Simulation summary

r2SCAN+rVV10 predicts that KSn(C$_{2}$O$_{4}$)F (P2$_{1}$/c, monoclinic) has a bulk-to-shear modulus ratio of 1.77, a longitudinal speed of sound of 3.27 km/s, a sound velocity v$_{T}$ (shear mode) of 1.86 km/s, an average sound velocity of 2.07 km/s, a Debye temperature of 253 K and a minimum lattice contribution to the thermal conductivity of 0.66 W/mK.